Computed values

Calculations on the decomposition of SiClF* into SiCl* and F* over the Mo/Si-terminated (110) facet of MoSi2 in its tetragonal phase with rev-vdW-DF2 yield a length of the breaking F-Si bond in the transition state of 2.33 Å, an imaginary frequency of the transition state (magnitude, rigid slab) of 204 cm-1, a net atomic Bader charges summed over the adsorbate in the transition state of -0.84 e and a ZPE(TS) − ZPE(reactant state) of -0.03 eV.